{"formula": "hafnium zirconium oxide HfZrO4", "sg": "Pmmn", "case": "(010)-oriented surface, 5.4 Å thick film", "xc": "PBEsol", "average nearest-neighbor distance [Å]": 2.062, "height difference between the highest and lowest nuclei in the film [Å]": 3.785, "minimum atomic pair distance r_min [Å]": 2.030}
{"formula": "ferroelectric LiTaO3", "sg": "R3c", "case": "neutral Ta vacancy, 40-atom cell", "xc": "PBE", "average outward displacement of the defect's nearest neighbors [Å]": 0.287, "max. displacement of host atoms [Å]": 0.780}
{"formula": "Se", "sg": "Pbam", "observed": "Se (grey, P3121): density = 4.8 g/cm³ (298 K)", "xc": "PBE+D3(BJ)", "unit-cell parameter a [Å]": 4.121, "b-axis lattice constant [Å]": 8.227, "unit-cell edge length c [Å]": 2.719, "ρ [g/cm³]": 5.690, "average nearest-neighbor distance [Å]": 2.487, "average Se nearest-neighbor distance [Å]": 2.487}
{"formula": "Al4Sb3As", "sg": "P-43m", "xc": "PBE", "formation energy from the elements [eV per atom]": -0.22}
{"formula": "TaWSe4", "sg": "P-3m1", "case": "As substituting for Se (site 4 of 4), 1 in 24", "xc": "r2SCAN+D3(BJ)", "electronic density of states near the Fermi level (within about 0.4 eV) [states/eV per atom]": 0.347}
{"formula": "face-centered cubic Rh(111) surface", "case": "4.4 Å thick film", "observed": "bulk Rh (Fm-3m): band gap = 0 eV (a metal, no gap)", "xc": "PBEsol", "theoretical bandgap [eV]": 0.00}
{"formula": "In6PAs3Sb2", "sg": "P3m1", "case": "Cd replacing In (site 1 of 6), substituted fraction x = 1/18", "xc": "HSE06", "theoretical HOMO-LUMO gap [eV]": 0.000}
{"formula": "GeSb2Se4", "sg": "R3m", "case": "neutral O in an interstitial position, vs. pure elements, 28 atoms/cell", "xc": "vdW-DF", "remark": "doubtful: it includes the strain energy of another functional's geometry", "E_form [eV]": -0.03}
{"formula": "Mn3S2Se(010) surface", "sg": "Immm", "case": "9.8 Å thick film", "xc": "LDA", "total magnetic moment per atom [μB per atom]": 1.80}
{"formula": "indium gallium arsenide InGaAs2", "sg": "Pm", "case": "neutral Ga vacancy (site 4 of 4), supercell size: 32 atoms", "xc": "PBEsol", "average outward displacement of the defect's nearest neighbors [Å]": -0.307, "max. displacement of host atoms [Å]": 0.538}
{"formula": "Sn3PbSeS3", "sg": "P4/mmm", "xc": "HSE06", "remark": "doubtful: it includes the strain energy of another functional's geometry", "mixing energy relative to Pb4SeS3 and Sn4SeS3 in the Pm-3m structure [meV atom⁻¹]": 8.760}
{"formula": "B2 RuSi(110) surface", "case": "10.3 Å thick film", "xc": "PBE", "electronic density of states near the Fermi level (within about 0.2 eV) [states/eV per atom]": 0.343}